According to r²SCAN, orthorhombic LaMg4Cu (space group Pmma, no. 51) has a n(La 5d) per atom summed over filled states of 2.9, a centroid of the occupied La 5d PDOS (EF = 0) of -1.22 eV, a n(La 4f) per atom summed over filled states of 0.1, a centroid of the occupied La 4f PDOS (EF = 0) of -0.85 eV, a n(Cu 3d) per atom summed over filled states of 9.8 and a centroid of the occupied Cu 3d PDOS (EF = 0) of -3.22 eV.
At the r²SCAN level, monoclinic Ag6Au5Ga (space group C2/m, no. 12) shows a n(Ag 4d) per atom summed over filled states of 9.9, a centroid of the occupied Ag 4d PDOS (EF = 0) of -4.82 eV, a n(Au 5d) per atom summed over filled states of 9.8, a centroid of the occupied Au 5d PDOS (EF = 0) of -4.45 eV, a n(Ga 4s) per atom summed over filled states of 1.5 and a centroid of the occupied Ga 4s PDOS (EF = 0) of -6.45 eV.
At the r²SCAN level, trigonal La4Ag3Ga2 (space group P-3m1, no. 164) shows a n(Ga 4s) per atom summed over filled states of 1.2, a centroid of the occupied Ga 4s PDOS (EF = 0) of -5.98 eV, a n(Ga 4p) per atom summed over filled states of 2.2 and a centroid of the occupied Ga 4p PDOS (EF = 0) of -1.36 eV.
At the r2SCAN+U level, monoclinic La2CoHfO6 (space group P21/c, no. 14) shows a n(La 5d) per atom summed over filled states of 1.2, a centroid of the occupied La 5d PDOS (E_VBM = 0) of -3.11 eV, a n(La 4f) per atom summed over filled states of 0.2, a centroid of the occupied La 4f PDOS (E_VBM = 0) of -2.16 eV, a n(Co 3d) per atom summed over filled states of 7.2 and a centroid of the occupied Co 3d PDOS (E_VBM = 0) of -2.43 eV.
At the r2SCAN+U+rVV10 level, triclinic VO(SeO3)·H2O (space group P-1, no. 2) shows a n(V 3d) per atom summed over filled states of 3.0, a centroid of the occupied V 3d PDOS (E_VBM = 0) of -3.03 eV, a n(H 1s) per atom summed over filled states of 0.3, a centroid of the occupied H 1s PDOS (E_VBM = 0) of -8.03 eV, a n(Se 4p) per atom summed over filled states of 2.0 and a centroid of the occupied Se 4p PDOS (E_VBM = 0) of -6.02 eV.
According to r²SCAN, TaPd4Cu3 (space group I4/mmm) has a n(Ta 5d) per atom summed over filled states of 3.7, a centroid of the occupied Ta 5d PDOS (EF = 0) of -3.64 eV, a n(Pd 4d) per atom summed over filled states of 9.3, a centroid of the occupied Pd 4d PDOS (EF = 0) of -3.57 eV, a n(Cu 3d) per atom summed over filled states of 9.8 and a centroid of the occupied Cu 3d PDOS (EF = 0) of -2.54 eV.
At the r2SCAN+U level, triclinic LaCuFeO4(O2) (space group P1, no. 1) shows a n(Fe 3d) per atom summed over filled states of 5.7, a centroid of the occupied Fe 3d PDOS (E_VBM = 0) of -4.98 eV, a n(O 2p) per atom summed over filled states of 4.6 and a centroid of the occupied O 2p PDOS (E_VBM = 0) of -2.81 eV.
At the r²SCAN level, orthorhombic Y7GaS5 (space group Cmcm, no. 63) shows a n(Y 4d) per atom summed over filled states of 2.1, a n(Ga 4s) per atom summed over filled states of 1.2, a centroid of the occupied Ga 4s PDOS (EF = 0) of -6.18 eV, a n(Ga 4p) per atom summed over filled states of 2.6, a centroid of the occupied Ga 4p PDOS (EF = 0) of -1.64 eV and a n(S 3p) per atom summed over filled states of 4.6.
According to r2SCAN+U, Mg2FeWO6 (space group P1) has a n(Fe 3d) per atom summed over filled states of 6.2, a centroid of the occupied Fe 3d PDOS (E_VBM = 0) of -3.40 eV, a n(W 5d) per atom summed over filled states of 3.0, a centroid of the occupied W 5d PDOS (E_VBM = 0) of -6.17 eV, a n(O 2p) per atom summed over filled states of 5.1 and a centroid of the occupied O 2p PDOS (E_VBM = 0) of -4.19 eV.
According to r²SCAN, monoclinic Ni5Rh4Ir (space group C2/m, no. 12) has a n(Ni 3d) per atom summed over filled states of 8.7, a centroid of the occupied Ni 3d PDOS (EF = 0) of -2.25 eV, a n(Rh 4d) per atom summed over filled states of 8.3, a centroid of the occupied Rh 4d PDOS (EF = 0) of -3.12 eV, a n(Ir 5d) per atom summed over filled states of 7.9 and a centroid of the occupied Ir 5d PDOS (EF = 0) of -3.64 eV.
According to r²SCAN, monoclinic (NH4)3Al2(PO4)3 (space group C2/c, no. 15) has a n(P 3p) per atom summed over filled states of 1.1, a centroid of the occupied P 3p PDOS (E_VBM = 0) of -4.99 eV, a n(O 2p) per atom summed over filled states of 5.1 and a centroid of the occupied O 2p PDOS (E_VBM = 0) of -2.66 eV.
According to r²SCAN, ScNi2Sn (space group P63/mmc) has a n(Sn 5p) per atom summed over filled states of 3.3 and a centroid of the occupied Sn 5p PDOS (EF = 0) of -3.62 eV.
According to r²SCAN, orthorhombic Th3SnC (space group Cmcm, no. 63) has a n(Th 6d) per atom summed over filled states of 2.7, a centroid of the occupied Th 6d PDOS (EF = 0) of -1.91 eV, a n(Th 5f) per atom summed over filled states of 0.4, a centroid of the occupied Th 5f PDOS (EF = 0) of -1.51 eV, a n(Sn 5s) per atom summed over filled states of 1.3 and a centroid of the occupied Sn 5s PDOS (EF = 0) of -7.36 eV.
At the r2SCAN+rVV10 level, monoclinic YAgTeS (space group P21, no. 4) shows a n(Ag 4d) per atom summed over filled states of 9.8, a centroid of the occupied Ag 4d PDOS (E_VBM = 0) of -4.34 eV, a n(Y 4d) per atom summed over filled states of 1.8, a n(Te 5s) per atom summed over filled states of 1.7, a centroid of the occupied Te 5s PDOS (E_VBM = 0) of -11.22 eV and a n(Te 5p) per atom summed over filled states of 4.7.
At the r2SCAN+rVV10 level, triclinic C18H24O2 (space group P-1, no. 2) shows a n(C 2p) per atom summed over filled states of 2.9, a centroid of the occupied C 2p PDOS (E_VBM = 0) of -5.24 eV, a n(H 1s) per atom summed over filled states of 0.7, a centroid of the occupied H 1s PDOS (E_VBM = 0) of -5.59 eV, a n(O 2p) per atom summed over filled states of 4.3 and a centroid of the occupied O 2p PDOS (E_VBM = 0) of -5.11 eV.
At the r²SCAN level, monoclinic Gd2GeO5 (space group C2/c, no. 15) shows a n(Ge 4p) per atom summed over filled states of 1.0, a centroid of the occupied Ge 4p PDOS (E_VBM = 0) of -3.72 eV, a n(O 2p) per atom summed over filled states of 4.9 and a centroid of the occupied O 2p PDOS (E_VBM = 0) of -1.83 eV.
According to r2SCAN+rVV10, tetragonal Ba2Au3InSb4 (space group P-4m2, no. 115) has a n(Ba 5p) per atom summed over filled states of 6.0, a centroid of the occupied Ba 5p PDOS (EF = 0) of -14.27 eV, a n(Au 5d) per atom summed over filled states of 9.7, a centroid of the occupied Au 5d PDOS (EF = 0) of -4.93 eV, a n(In 5s) per atom summed over filled states of 1.4 and a centroid of the occupied In 5s PDOS (EF = 0) of -5.70 eV.
According to r²SCAN, CuAu4 (space group I4/mmm) has a n(Cu 3d) per atom summed over filled states of 9.8, a centroid of the occupied Cu 3d PDOS (EF = 0) of -2.54 eV, a n(Au 5d) per atom summed over filled states of 9.8 and a centroid of the occupied Au 5d PDOS (EF = 0) of -4.41 eV.
At the r2SCAN+U+rVV10 level, Cs2VBr4Cl2 (space group Fmmm) shows a n(Cl 3p) per atom summed over filled states of 5.5 and a centroid of the occupied Cl 3p PDOS (E_VBM = 0) of -2.35 eV.
According to r²SCAN, monoclinic Au2SnBi (space group Pm, no. 6) has a n(Bi 6s) per atom summed over filled states of 1.9, a centroid of the occupied Bi 6s PDOS (EF = 0) of -11.01 eV, a n(Bi 6p) per atom summed over filled states of 3.2 and a centroid of the occupied Bi 6p PDOS (EF = 0) of -3.46 eV.
At the r2SCAN+U+rVV10 level, monoclinic MnZrF6·5H2O (space group C2, no. 5) shows a n(H 1s) per atom summed over filled states of 0.3, a centroid of the occupied H 1s PDOS (E_VBM = 0) of -7.90 eV, a n(F 2p) per atom summed over filled states of 5.6 and a centroid of the occupied F 2p PDOS (E_VBM = 0) of -4.17 eV.
At the r²SCAN level, InNbO3 (space group R-3) shows a n(O 2p) per atom summed over filled states of 4.8 and a centroid of the occupied O 2p PDOS (E_VBM = 0) of -4.96 eV.
According to r²SCAN, monoclinic Cs3PbF6 (space group P21/c, no. 14) has a n(Cs 5p) per atom summed over filled states of 5.9, a centroid of the occupied Cs 5p PDOS (E_VBM = 0) of -7.27 eV, a n(Pb 6s) per atom summed over filled states of 1.4, a centroid of the occupied Pb 6s PDOS (E_VBM = 0) of -5.81 eV, a n(Pb 6p) per atom summed over filled states of 0.7 and a centroid of the occupied Pb 6p PDOS (E_VBM = 0) of -4.41 eV.
At the r²SCAN level, tetragonal ScRu2Ge (space group P4/mmm, no. 123) shows a n(Sc 3d) per atom summed over filled states of 1.9, a centroid of the occupied Sc 3d PDOS (EF = 0) of -2.48 eV, a n(Ru 4d) per atom summed over filled states of 7.5, a centroid of the occupied Ru 4d PDOS (EF = 0) of -2.12 eV, a n(Ge 4s) per atom summed over filled states of 1.3 and a centroid of the occupied Ge 4s PDOS (EF = 0) of -9.55 eV.
At the r²SCAN level, orthorhombic BaPt2In5 (space group Immm, no. 71) shows a n(Ba 5p) per atom summed over filled states of 6.0, a centroid of the occupied Ba 5p PDOS (EF = 0) of -13.79 eV, a n(Pt 5d) per atom summed over filled states of 9.1, a centroid of the occupied Pt 5d PDOS (EF = 0) of -3.38 eV, a n(In 5s) per atom summed over filled states of 1.2 and a centroid of the occupied In 5s PDOS (EF = 0) of -5.66 eV.
According to r²SCAN, orthorhombic Y3Ga2Al7 (space group Cmmm, no. 65) has a n(Al 3p) per atom summed over filled states of 2.1 and a centroid of the occupied Al 3p PDOS (EF = 0) of -3.27 eV.
At the r²SCAN level, YScIr2Ga4 (space group Amm2) shows a n(Y 4d) per atom summed over filled states of 2.1, a centroid of the occupied Y 4d PDOS (EF = 0) of -2.88 eV, a n(Sc 3d) per atom summed over filled states of 1.7, a centroid of the occupied Sc 3d PDOS (EF = 0) of -2.08 eV, a n(Ir 5d) per atom summed over filled states of 8.1 and a centroid of the occupied Ir 5d PDOS (EF = 0) of -2.73 eV.
According to r²SCAN, trigonal Ca3Ni2Rh2As4 (space group P-3m1, no. 164) has a n(As 4p) per atom summed over filled states of 4.1 and a centroid of the occupied As 4p PDOS (EF = 0) of -3.58 eV.
According to r2SCAN+rVV10, triclinic RbOsHBr6 (space group P1, no. 1) has a n(Rb 4p) per atom summed over filled states of 6.0, a centroid of the occupied Rb 4p PDOS (E_VBM = 0) of -10.43 eV, a n(Os 5d) per atom summed over filled states of 6.3, a centroid of the occupied Os 5d PDOS (E_VBM = 0) of -3.13 eV, a n(H 1s) per atom summed over filled states of 0.6 and a centroid of the occupied H 1s PDOS (E_VBM = 0) of -6.74 eV.
According to r2SCAN+U, SrAg2NpBr8 (space group P-1) has a n(Ag 4d) per atom summed over filled states of 9.9, a centroid of the occupied Ag 4d PDOS (E_VBM = 0) of -1.99 eV, a n(Np 6d) per atom summed over filled states of 2.2, a n(Np 5f) per atom summed over filled states of 3.8, a centroid of the occupied Np 5f PDOS (E_VBM = 0) of -1.79 eV and a n(Br 4p) per atom summed over filled states of 5.4.
According to r2SCAN+rVV10, monoclinic C6H16N2O6P2Pb (space group C2/c, no. 15) has a n(N 2p) per atom summed over filled states of 3.2, a centroid of the occupied N 2p PDOS (E_VBM = 0) of -4.35 eV, a n(H 1s) per atom summed over filled states of 0.6, a centroid of the occupied H 1s PDOS (E_VBM = 0) of -5.47 eV, a n(Pb 6s) per atom summed over filled states of 1.9 and a centroid of the occupied Pb 6s PDOS (E_VBM = 0) of -5.48 eV.
At the r²SCAN level, tetragonal MnCoSn4 (space group I4/m, no. 87) shows a n(Sn 5p) per atom summed over filled states of 2.7 and a centroid of the occupied Sn 5p PDOS (EF = 0) of -3.78 eV.